Calculated properties

| crystal | symmetry | system | method | remark | result |
|---|---|---|---|---|---|
| Y₄O₄SeTe | No. 12 | - | PBE+D3(BJ) | doubtful | mean nearest-neighbour (NN) spacing 2.431 Å; c lattice constant 7.694 Å |
| Ca₂CuO₂Br₂ | - | 2D form, +1.6% in-plane biaxial strain | PBEsol | - | mean nearest-neighbour (NN) spacing 2.377 Å; z_max − z_min of the atomic positions 5.883 Å; shortest Br–neighbor distance in the first coordination shell 2.942 Å; maximum first-shell Br–neighbour separation r_max 3.083 Å |
| InGaCdO₄ | No. 160 | in the InGaZnO₄ lattice | PBE | - | mean nearest-neighbour (NN) spacing 1.993 Å; ⟨d⟩ from the Cd site to its 4 NNs 2.111 Å |
| Zr₂P₂ClBr | - | 2D form, +1% in-plane biaxial strain | PBEsol | - | mean nearest-neighbour (NN) spacing 2.640 Å; z_max − z_min of the atomic positions 7.337 Å; shortest Br–neighbor distance in the first coordination shell 2.862 Å; maximum first-shell Br–neighbour separation r_max 2.862 Å |
| GeSnS₃Se | No. 156 | (0001) in-plane biaxial strain of -4.5%, no out-of-plane cell relaxation | r2SCAN+D3(BJ) | - | mean nearest-neighbour (NN) spacing 2.471 Å; shortest Ge–neighbor distance in the first coordination shell 2.401 Å; maximum first-shell Ge–neighbour separation r_max 2.404 Å |
| AlVAs₂Br₂ | No. 119 | (001) in-plane biaxial strain of +3%, no out-of-plane cell relaxation | PBEsol | doubtful | mean nearest-neighbour (NN) spacing 2.535 Å; shortest V–neighbor distance in the first coordination shell 2.544 Å; maximum first-shell V–neighbour separation r_max 2.564 Å |
| palmierite-type Ba₃Nb₂O₈ | - | under +5.4% shear between [0001] and [11̄00] | PBEsol | - | mean nearest-neighbour (NN) spacing 2.024 Å; shortest O–neighbor distance in the first coordination shell 1.835 Å; maximum first-shell O–neighbour separation r_max 1.852 Å |
| MgCdZn2O4 | Amm2 | +2.25% shear strain between [001] and [010] | PBEsol | - | mean nearest-neighbour (NN) spacing 1.989 Å; shortest Mg–neighbor distance in the first coordination shell 1.978 Å; maximum first-shell Mg–neighbour separation r_max 2.024 Å |
| Y₃Ir₂Ga₂Sb₂ | No. 12 | [001] axis strained by +1.5%, remaining dimensions unchanged | PBEsol | - | mean nearest-neighbour (NN) spacing 2.694 Å; shortest Ga–neighbor distance in the first coordination shell 2.524 Å; maximum first-shell Ga–neighbour separation r_max 2.524 Å |
| MoRe₆Co | No. 187 | (112̄0) in-plane biaxial strain of +3%, no out-of-plane cell relaxation | PBEsol | - | mean nearest-neighbour (NN) spacing 2.694 Å; shortest Mo–neighbor distance in the first coordination shell 2.724 Å; maximum first-shell Mo–neighbour separation r_max 2.797 Å |
| InGaN₂ | No. 156 | under +3.6% shear between [0001] and [11̄00] | PBEsol | - | mean nearest-neighbour (NN) spacing 1.991 Å; shortest N–neighbor distance in the first coordination shell 1.923 Å; maximum first-shell N–neighbour separation r_max 2.172 Å |
| BaTe₃ | No. 113 | [100] axis strained by +2.4%, remaining dimensions unchanged | PBEsol | - | mean nearest-neighbour (NN) spacing 3.149 Å |
| Ti2N | P42/mnm | on the lattice of Zr2N | PBEsol | - | mean nearest-neighbour (NN) spacing 2.187 Å; ⟨d⟩ from the Ti site to its 3 NNs 2.237 Å |
| SnWO₅ | No. 6 | [001] axis strained by +3.6%, remaining dimensions unchanged | PBEsol | - | mean nearest-neighbour (NN) spacing 1.901 Å; shortest O–neighbor distance in the first coordination shell 1.799 Å; maximum first-shell O–neighbour separation r_max 2.204 Å |
| LiAg₂Tl | No. 139 | in the LiPd₂Tl lattice | PBE | - | mean nearest-neighbour (NN) spacing 2.822 Å; ⟨d⟩ from the Ag site to its 12 NNs 2.870 Å |
| YAlO3 | R-3c | +1% biaxial strain in the (0001) plane, other dimensions held | PBEsol | - | mean nearest-neighbour (NN) spacing 1.971 Å; shortest Al–neighbor distance in the first coordination shell 1.903 Å; maximum first-shell Al–neighbour separation r_max 1.903 Å |